Computed values

With r2SCAN, we obtain for face-centered cubic Ir(100) coated with a thin melt-quenched Al2O3 film (layer atom density 51 per nm², sample mean (N = 2), simulation cell area 118 Å²) (remark: a learned potential made the layer) a d_Ir-Al (mean, added atom–substrate bonds) of 2.84 angstrom and a d_Ir-O (mean, added atom–substrate bonds) of 2.18 angstrom.